DFT results

Within vdW-DF3-opt2, monoclinic KSeS<sub>7</sub> in Cm is found to have a ΔH<sub>f</sub> of -0.26 eV per atom.

Rb2ClBr in P4/mmm was studied in r²SCANh, where its calculated minimum direct band gap equals 5.783 eV.

tetragonal Ca<sub>3</sub>Zn<sub>2</sub>Ga in P4/mmm (+1% (100) biaxial strain, out-of-plane dimension fixed) was studied in r²SCAN, where its average DOS within approximately ±0.2 eV of the Fermi level equals 0.496 states/eV per atom, its E<sub>strain</sub> equals 1.284 meV/atom and its average in-plane stress (tensile positive) equals 0.873 GPa.

Within LDA, monoclinic CuSn in P2<sub>1</sub>/m (remark: without LO-TO splitting) is found to have a highest optical phonon frequency at Γ of 221 cm^-1.